## wurtzite gallium mononitride in P63mc, interstitial Rh atom, charge 0, spin 1/2, about C1 symmetry
PBEsol on HSE06 geometries results
summed spin population Σρ(Ga): 0.06 electrons
summed spin population Σρ(N): 0.44 electrons
summed spin population Σρ(Rh): 0.51 electrons

## beta-gallium sesquioxide in C2/m, pair made of a Ti-on-Ga substitution and a vacant Ga site, charge +1, spin 1/2, on the Ga site with 4 O at a mean 1.84 Å and the Ga site with 4 O at a mean 1.84 Å, about C2 symmetry
r²SCAN on HSE06 geometries results
remark: the ground state is unsure; may be spin-contaminated
summed spin population Σρ(Ga): -0.02 electrons
summed spin population Σρ(O): 0.99 electrons
summed spin population Σρ(Ti): 0.02 electrons

## B1 magnesium monoxide, Ga-on-Mg substitution, charge 0, spin 1/2, about Oh symmetry
PBEsol on HSE06 geometries results
remark: this charge is never the stable one
summed spin population Σρ(Ga): 0.31 electrons
summed spin population Σρ(Mg): 0.17 electrons
summed spin population Σρ(O): 0.53 electrons